Computed values

Compound, Symmetry, System, measured, Method, Remark, Calculated bandgap [eV]
WSnO₄, Pnna, (100) plane strained biaxially by +0.75%, "unstrained WSnO4 (α, orthorhombic, Pnna): band gap = 1.7 eV", DFT-HSE06, doubtful: two programs disagree under PBEsol, 2.45
InAl₄As₄Sb, I4̄m2, -, -, MS-PBEl, -, 1.23